Simulation summary

Compound & Case & Method & Remark & Result \\
\hline
isolated slab with 5 metal-atom layers built from bulk P42/nmc Hf$_{0.5}$Zr$_{0.5}$O$_2$ in the (101) orientation & indexed on a 3.6 × 3.6 × 5.2 Å cell, Hf and Zr in alternate planes, with 4 × (O replaced by NH) on each face per 45 Å² cell & one-shot HSE06 on r²SCAN+rVV10 orbitals and geometries & not checked against measurements; sensitive to the arrangement of H; the k-mesh can miss a band edge & electron affinity χ referenced to the bulk CBM on the side with the higher vacuum level 0.69 eV; depth of the bulk conduction band minimum below vacuum on the lower-vacuum-level side 0.63 eV \\
freestanding (011)-oriented monoclinic ZrO$_2$ (P21/c) thin film with a thickness of 8 cation layers & bare & r²SCAN+rVV10 & not checked against measurements; the k-mesh can miss a band edge & E$_{ea}$ relative to the bulk conduction-band edge (mean of both sides) 2.14 eV \\
unsupported MgO(110) film (NaCl structure, Fm-3m, 10 cation layers) & 2×2 cell, with 1 × (3 O replaced by 2 N) on each face per 50 Å² cell & one-shot HSE06 on r²SCAN+rVV10 orbitals and geometries & not checked against measurements; the k-mesh can miss a band edge & E$_{ea}$ relative to the bulk conduction-band edge (mean of both sides) -0.14 eV \\
polar o-phase (Pca21) HfO$_2$ (101) film with 8 layers of metal ions and vacuum on both sides & polar axis c, with 1 HF taken up on each face per 36 Å² cell & HSE06 on r²SCAN+rVV10 geometries & not checked against measurements; sensitive to the arrangement of H; the k-mesh can miss a band edge & electron affinity E$_{vac}$ − E$_C$ (bulk E$_C$, surface with positive bound polarization charge) 1.26 eV; electron affinity from the bulk CBM at the negative polar surface 4.03 eV \\
substrate-free ultrathin film of anatase-type TiO$_2$ (parent space group I41/amd, (112) orientation, 2 cation layers) & bare & one-shot HSE06 on r²SCAN+rVV10 orbitals and geometries & not checked against measurements; the film left that phase as it relaxed, and what it became depends on the search; one-shot gaps come out too wide in this compound; the k-mesh can miss a band edge & mean of the top- and bottom-surface EAs 3.73 eV; calculated band-gap energy (counting any surface states) 5.58 eV \\
unsupported ultrathin film of alpha-phase Al$_2$O$_3$ (corundum, R-3c) consisting of 8 cation layers parallel to (01-12) & indexed on a 4.8 × 4.8 × 13.0 Å cell, at -2% biaxial strain, bare & one-shot HSE06 on r²SCAN+rVV10 orbitals and geometries & not checked against measurements; the k-mesh can miss a band edge & E$_{ea}$ relative to the bulk conduction-band edge (mean of both sides) -0.33 eV \\
unsupported AlN(100) film (NaCl structure, Fm-3m, 6 cation layers) & bare & HSE06 on r²SCAN+rVV10 geometries & not checked against measurements; the k-mesh can miss a band edge & E$_{ea}$ relative to the bulk conduction-band edge (mean of both sides) -0.82 eV \\
free-standing wurtzite (P6_3mc) GaN(11-20) slab with 10 cation layers & in-plane lattice relaxed, with areas as cut, bare & r²SCAN+rVV10 & not checked against measurements; the k-mesh can miss a band edge & E$_{ea}$ relative to the bulk conduction-band edge (mean of both sides) 3.80 eV \\
unsupported ultrathin film of rutile-phase GeO$_2$ (P42/mnm) consisting of 13 cation planes parallel to (001) & bare & r²SCAN+rVV10 & not checked against measurements; the k-mesh can miss a band edge & E$_{ea}$ relative to the bulk conduction-band edge (mean of both sides) 4.66 eV \\